Calculated properties

* Co<sub>2</sub>RuW<sub>2</sub>Si<sub>4</sub> (#156): r2SCAN meta-GGA ΔH<sub>f</sub> -0.2 eV atom⁻¹
* Ag<sub>2</sub>MgSiS<sub>2</sub>Se<sub>2</sub> (#5): DFT (PBEsol) average volume per atom 23 Å3/atom
* SrFe2S6 (P-31m): DFT (PBEsol) ΔH<sub>f</sub> -0.6 eV atom⁻¹
* HfTi3P2 (I4mm): DFT (PBEsol) (remark: without LO-TO splitting) ω<sub>max</sub>(Γ) 402 cm-1
* C<sub>10</sub>H<sub>14</sub>O<sub>4</sub>Pt (#2), +0.5% biaxial strain parallel to (001): r2SCAN0 computed electronic band gap 4.5 eV
* HgCl2 (Pnma): HLE17 computed electronic band gap 3.6 eV; vs measured: band gap 4.4 eV
* GaAl<sub>3</sub>Se<sub>6</sub> (#8): MGGAC m<sub>e</sub>* 0.45 m₀
* Be<sub>4</sub>KAs<sub>3</sub> (#123): DFT (PBEsol) average volume per atom 17 Å3/atom
* SiF4 (C2/c), on the lattice of GeF4: r2SCAN+D3(BJ) (remark: doubtful) hole effective mass m<sub>h</sub>* harmonically averaged over directions 6.965 m₀
* ludlockite Fe<sub>4</sub>PbAs<sub>10</sub>O<sub>22</sub>, +1% biaxial strain in (001), no Poisson relaxation: HISS (remark: not the ground state) net magnetic moment μ 0.5 μB per atom
* ZrTeS<sub>2</sub> (#6): MS-B86bl (remark: doubtful: it includes the strain energy of another functional's geometry) ΔH<sub>f</sub> -1.0 eV atom⁻¹
* Y3CuSe6 (P-1): HISS (remark: doubtful) computed smallest direct gap 0.698 eV
* FeV<sub>2</sub>Ti (#71): r2SCAN+rVV10 near-Fermi-level density of states (DOS, window half-width ≈ 0.2 eV) 0.554 states/eV per atom, average electron speed at the Fermi level 4.528 10⁵ m/s
* NiTiGe<sub>4</sub> (#22): DFT-LDA near-Fermi-level density of states (DOS, window half-width ≈ 0.2 eV) 0.549 states/eV per atom
* In4GaAs3Bi2 (Imm2): DFT (PBEsol) average volume per atom 25 Å3/atom
* Zn<sub>2</sub>BaSi (#63): r2SCAN meta-GGA near-Fermi-level density of states (DOS, window half-width ≈ 0.2 eV) 0.278 states/eV per atom, G<sub>H</sub> 30.92 GPa, Young's modulus (Voigt–Reuss–Hill average) 76.90 GPa, energy per atom referenced to the R3m structure -33.51 meV atom⁻¹, ν<sub>VRH</sub> 0.244, polycrystalline longitudinal sound velocity 4.123 km s⁻¹